r2SCAN gives an H atom (of a hydroxyl; nearest O at 1.005 and 1.50 Å; its O has Zn at 2.14 Å (which has 4 O), In at 2.16 Å (6 O), In at 2.22 Å (6 O)) at interstitial H (charge -1; as a hydroxyl; nearest metals Zn at 2.5 Å, Ga at 2.5 Å, Zn at 2.5 Å, In at 2.6 Å and In at 2.8 Å) in amorphous InGaZnO_x (In/Ga/Zn molar ratio 3/1/1) (remark: such values missed their lab check, which had only other elements; a learned potential made the glass; it may ionize in a larger cell; metals trap two of the electrons, and in HSE06 such forms are almost never as stable as charge +1; includes a lasting rearrangement of the glass) a C_Q (e²qQ/h) of ²H of 0.177 MHz and an EFG asymmetry parameter η of 0.06.
LAK on r2SCAN geometries predicts that an H atom (of a hydroxyl; nearest O at 0.970 and 2.76 Å; its O has Zn at 1.98 Å (which has 4 O), Zn at 2.02 Å (4 O), Zn at 2.06 Å (4 O)) at interstitial H (charge -1; as a hydroxyl; nearest metals Zn at 2.5 Å, Zn at 2.5 Å, Zn at 2.6 Å, Zn at 2.6 Å and Zn at 3.1 Å) in amorphous Ga-Zn-O with Ga:Zn = 1:5 (remark: such values missed their lab check, which had only other elements; a learned potential made the glass; metals trap two of the electrons, and in HSE06 such forms are almost never as stable as charge +1; includes a lasting rearrangement of the glass) has a C_Q (e²qQ/h) of ²H of 0.288 MHz and an EFG asymmetry parameter η of 0.02.
HSE06 on r2SCAN geometries predicts that an H atom (neighbours Zn at 1.66 Å (which has 3 O), Ga at 1.71 Å (4 O); nearest O at 2.45 and 2.51 Å) at an O vacancy holding one H (charge -1; as H on metal; the missing O was bonded to 1 In, 1 Ga and 2 Zn; nearest metals Zn at 1.9 Å, Ga at 1.9 Å, In at 2.3 Å, Zn at 2.4 Å and Ga at 3.5 Å) in amorphous InGaZnO$_4$ with a low mass density of 5.53 g cm⁻³ (remark: such values missed their lab check, which had only other elements; a learned potential made the glass; it may ionize in a larger cell; metals trap two of the electrons, and in HSE06 such forms are almost never as stable as charge +1) has a C_Q (e²qQ/h) of ²H of 0.093 MHz and an EFG asymmetry parameter η of 0.10.
LAK on r2SCAN geometries predicts that an H atom (neighbours In at 1.93 Å (which has 5 O), In at 2.16 Å (4 O); nearest O at 2.61 and 2.76 Å) at an O vacancy holding two H (charge +2; as one H on metal and a hydroxyl; the missing O was bonded to 4 In; nearest metals In at 2.1 Å, In at 2.3 Å, In at 2.6 Å, In at 2.6 Å and In at 3.3 Å) in amorphous InGaZnO_x (In/Ga/Zn molar ratio 4/2/3) (remark: such values missed their lab check, which had only other elements; a learned potential made the glass) has a C_Q (e²qQ/h) of ²H of 0.028 MHz and an EFG asymmetry parameter η of 0.43.